First-principles data

Nb₆Mo₅Cu(001) (space group Immm), 13.5 Å slab by GGA-PBEsol => work function 4.81 eV
CaGa2Al2 (space group P4/nmm), (100) surface, 4.3 Å film by HSE => work function 3.93 eV